1. monoclinic Mg₂Ge₄Te₂SSe₃ (#8): HSE06 hybrid DFT calculated minimum vertical band gap 0.639 eV
2. monoclinic InGaBAs₃ (#8): CAM-B3LYP calculated minimum vertical band gap 3.313 eV
3. monoclinic CaAl₂O₄ (#11), under biaxial strain of +0.8% in the (001) plane: DSH calculated minimum vertical band gap 8.751 eV
4. orthorhombic Mg₃ZnO₄ (#47), at p = 12 GPa: HSE06 hybrid DFT calculated minimum vertical band gap 5.895 eV
5. SO2 (Aea2): BEEF-vdW calculated minimum vertical band gap 3.421 eV
6. rhombohedral RbClF₆ (#166): optB88-vdW calculated minimum vertical band gap 2.992 eV
7. Sr3Al2As4 (C2/c), at 1 GPa: DFT (PBEsol) calculated minimum vertical band gap 1.058 eV
8. orthorhombic K₂PtO₂ (#36): PBE0-1/3+SOC calculated minimum vertical band gap 5.247 eV
9. orthorhombic Ge₂CN₄ (#41), lattice parameters set to Si₂CN₄ values: r2SCAN meta-GGA calculated minimum vertical band gap 4.447 eV
10. orthorhombic Mg₃ZnSe₄ (#65): DFT-LDA calculated minimum vertical band gap 0.491 eV
11. InGa2AlSb4 (Cm): HSE06 hybrid DFT calculated minimum vertical band gap 0.879 eV
12. RbZnAs (P63/mmc), on the lattice of KZnAs: GAM calculated minimum vertical band gap 0.274 eV